{"formula": "BaBiS2F", "sg": "P4/nmm, no. 129", "xc": "DFT-LDA", "mean electron mass [m_e]": 0.17}
{"formula": "Ac2S2Te", "sg": "P-3m1, no. 164", "xc": "GGA-PBEsol", "remark": "doubtful", "mean electron mass [m_e]": 0.56}
{"formula": "CaO4Cl2", "sg": "Ccce, no. 68", "xc": "DFT-LDA", "mean electron mass [m_e]": 0.76}
{"formula": "Sn2PtSe6", "sg": "R-3", "xc": "GLLB-SC", "mean electron mass [m_e]": 0.77}
{"formula": "Ba2SrCaSe3S", "sg": "Pm, no. 6", "xc": "GGA-PBEsol", "remark": "doubtful", "mean electron mass [m_e]": 0.40}
{"formula": "Zn7S3Te4", "sg": "Imm2, no. 44", "xc": "r2SCAN meta-GGA", "mean electron mass [m_e]": 0.15}
{"formula": "MgBe3Te4", "sg": "P-43m, no. 215", "xc": "GGA-PBEsol", "mean electron mass [m_e]": 0.40}
{"formula": "SnSiGe2Se8", "sg": "C2, no. 5", "xc": "DFT-LDA", "mean electron mass [m_e]": 0.30}
{"formula": "AgInHfS3", "sg": "Cmcm, no. 63", "xc": "rMS-RPBEl", "mean electron mass [m_e]": 0.36}
{"formula": "Sn3S2Se4", "case": "ultrathin sheet", "xc": "GGA-PBEsol", "mean electron mass [m_e]": 0.33}
{"formula": "Sc3Al2As3Se3", "sg": "Pmm2", "xc": "r2SCAN meta-GGA", "mean electron mass [m_e]": 0.77}
{"formula": "Na2CdBr2Cl2", "sg": "Cmmm, no. 65", "xc": "GGA-PBEsol", "mean electron mass [m_e]": 0.36}